Within DFT (LDA), cubic rocksalt (B1) Al₀.₆₇Sc₀.₃₃N with calcium and titanium substituting 8.33% and 8.33% of the cations, respectively (σ = 0, single SQS configuration, Al₂₄Sc₁₆Ti₄Ca₄N₄₈) (remark: not checked against measurements) is found to have a lattice constant a of 4.261 Å. Hf on Al's site next to a vacancy of Al in θ-Al2O3 (C2/m) (charge 0, spin 1, on the Al site with 4 O at a mean 1.77 Å and the Al site with 4 O at a mean 1.77 Å, about Cs symmetry, nucleus: Al with 4 O at 1.74 to 1.79 Å, 1.79 Å from the atom with the most spin, mean of 2 alike) was studied in hybrid DFT (HSE06) (remark: the ground state is unsure), where its quadrupole coupling eQVzz/h of ²⁷Al equals -7.01 MHz, its field-gradient asymmetry η equals 0.22, its net spin on the atom (in its Voronoi cell) equals -0.002 electrons, its net s spin on the atom (in its PAW sphere) equals -0.003 electrons, its net p spin on the atom (in its PAW sphere) equals -0.005 electrons and its net d spin on the atom (in its PAW sphere) equals 0.002 electrons. Within DD-PBE0 on HSE06 geometries, O-site S in monoclinic zirconium oxide (No. 14) (charge +3, spin 1/2, on the O site with 3 Zr at a mean 2.09 Å, about C1 symmetry, nucleus: S with 1 O at 1.64 Å and 4 Zr at 2.52 to 3.09 Å, part of the defect and with the most spin) (remark: this charge is never the stable one; the isotropic part lacks core polarization) is found to have an isotropic ³³S hyperfine coupling a of 92.9 MHz and an axial ³³S hyperfine coupling b (A∥ = a + 2b) of 59.2 MHz. the adsorbed-state dissociation Ru(CH₂C(CH)CH₂)* → Ru* + CH₂C(CH)CH₂* on RuAl(110) terminated by both Al and Ru was studied in optB88-vdW//rev-vdW-DF2 (remark: the same calculation in rev-vdW-DF2 missed its lab check; the barrier may be far too high, as the path may not begin at the reactant's lowest pose), where its activation barrier from the adsorbed reactant equals 1.02 eV. the gas-phase abstraction Rh(EtCp)(CO)2 + O → Rh(cyclo[C(CHCH3)CHCHCHCH])(CO)2 + OH was studied in ωB97X-D3(BJ), where its C-H distance (reacting bond in the first reactant) equals 1.10 Å, its C-H Mayer bond order (reacting bond in the first reactant) equals 0.94, its Hirshfeld charge on the Rh in the first reactant equals 0.21 e and its Hirshfeld charge on the C at the reaction site in the first reactant equals -0.07 e. Within ωB97M-V//ωB97X-D3(BJ), SiCl(CH₂CH₃)₂(CH₃) + Zn(C₂H₅)₂ → SiCl(CH₂CH₃)₃ + Zn(C₂H₅)(CH₃) (gas-phase ligand exchange) (remark: not checked against measurements) is found to have a reaction enthalpy at 298 K of -11.9 kJ/mol, a Gibbs energy of reaction at 100 °C and 1 bar of -8.8 kJ/mol, a Gibbs energy of reaction at 200 °C and 1 bar of -7.9 kJ/mol, a Gibbs energy of reaction at 300 °C and 1 bar of -6.9 kJ/mol and a Gibbs energy of reaction at 400 °C and 1 bar of -6.0 kJ/mol. Within HISS, an O vacancy near the interface of a SiO₂ layer on the polar faces of Al₀.₂₅Ga₀.₇₅N (3.0 Å into the amorphous SiO2 from interface 1, the metal face, (0001), of Al0.25Ga0.75N against SiO2, total charge 0, reaction: Si-Si + a free H atom → Si• + H-Si, or a bridge of H) (remark: one path at one site in one model; not checked against measurements) is found to have a forward barrier of 0.23 eV, a reverse barrier of 0.82 eV and a reaction energy (final less initial state) of -0.58 eV. The Te–Au complex (Te_Si–Au_Si) in diamond cubic elemental silicon (No. 227) (charge 0, spin 1/2, about Cs symmetry, nucleus: Si with 4 Si at 2.34 to 2.36 Å, 5.77 Å from the atom with the most spin, mean of 2 alike) was studied in PBEsol on HSE06 geometries (remark: the isotropic part lacks core polarization), where its isotropic ²⁹Si hyperfine coupling a equals -8.66 MHz and its axial ²⁹Si hyperfine coupling b (A∥ = a + 2b) equals -2.19 MHz. Within r²SCAN+rVV10//rev-vdW-DF2, the dissociation of adsorbed CH₃CH₂OH into adsorbed CH₃CH₂O and H on CO-precovered Ru(0001) (9.8 CO per nm²) (1.02 nm² of surface per periodic cell) (remark: not checked against measurements) is found to have a reaction energy (each species adsorbed separately) of -0.41 eV. Within HSE06 on r²SCAN+rVV10 geometries, Sr+Hf co-substituted GaN in the zinc blende structure (cation site fractions: Sr 4.17%, Hf 4.17%) (σ = 0, single SQS configuration, Ga₄₄Sr₂Hf₂N₄₈) (remark: not checked against measurements) is found to have an energy relative to the wurtzite phase of 42.6 meV per formula unit. The reaction Ta-N + HCl → Ta-Cl + H-N of one molecule with one Ta-N bond in amorphous Ta₃N₅ network (for cleavage of one 1.97 Å bond selected for a low transition-state energy, where the attacked Ta has 5 N neighbors and the departing N has 3 Ta neighbors, with angles of 100° and 135° to the bond at that N) was studied in r²SCAN+rVV10 (remark: this method missed its lab check on reaction energies; a learned potential made the glass; other bonds change too; the search is unsure in glasses with a metal; the molecule falls apart with no barrier; the attacked bond doesn't fully break), where its reaction energy (from the free gas and the empty glass, negative if favourable) equals -0.04 eV. Within DD-r²SCAN, the O–Si complex (Oᵢ–Si_C) in 4H-carborundum (No. 186) (C_k site, net magnetic moment 1 μB when the charge is +1 and 0 μB when it is 0) (remark: one charge is never the lowest (negative U)) is found to have a mass-weighted displacement ΔQ between the charge states (+1/0) of 2.13 amu^½ Å and a largest displacement of an atom between the charge states (+1/0) of 0.23 Å.